DFT results

Nb₂Be₁₇(12-32) surface in R-3m
functional: r2SCAN meta-GGA
surface energy: 2.8 J/m2

ErBiTe3 in R3m, (0001) surface
functional: r2SCAN+rVV10
surface energy: 0.2 J/m2

Li₂MgSnS₄(103) surface in I-4
functional: r2SCAN meta-GGA
surface energy: 0.7 J/m2

CaMgPd(101) surface in Pnma
functional: r2SCAN+rVV10
surface energy: 0.9 J/m2

SrPt5 in P6/mmm, (10-10) surface
functional: r2SCAN meta-GGA
surface energy: 1.6 J/m2

YAg₂(112) surface in I4/mmm
functional: r2SCAN meta-GGA
surface energy: 1.1 J/m2

BaY₂Te₄(201) surface in Pnma
functional: r2SCAN+rVV10
remark: may be polar
surface energy: 0.7 J/m2

BaLaAgSe₃(011) surface in Cmcm
functional: r2SCAN+rVV10
surface energy: 0.6 J/m2